Calculated properties

Task: estimate the PBEsol result for the D022 Al3Ti(112) / 7.3 F atoms per nm² / D022 Al3Ti(112) junction (listed from the bottom up, close-packed rows parallel, the two leads twinned) (remark: the same calculation in r2SCAN missed its lab check; an idealized interface; a lower structure may exist).
Answer: work of separation at the weakest cut 1.49 J m⁻²

Task: estimate the RPBE result for the metal-to-metal interface of bcc W(110) with an interfacial C dose of 3.5 × 10¹⁴ at/cm² (stacking from bottom to top, close-packed rows parallel) (remark: the same calculation in r2SCAN missed its lab check; an idealized interface).
Answer: work of separation at the weakest cut 5.29 J m⁻²

Task: estimate the r²SCAN result for the (001) twin boundary in monoclinic ZrO2 (remark: not checked against measurements; may depend on the cell's size).
Answer: interfacial work of separation 2.76 J m⁻²

Q: What does PBEsol give for the Σ53 (6-41)[11-2] symmetric tilt grain boundary in CsCl-type IrAl (remark: not checked against measurements)?
A: The interfacial work of separation is 3.23 J m⁻².